Formula & Symmetry & Functional & Remark & Energy of mixing from SiO2 and CO2 in the P6222 structure [meV/atom] \\
\hline
Si2CO6 & C222 & r²SCAN & doubtful: it includes the strain energy of another functional's geometry & -10.68 \\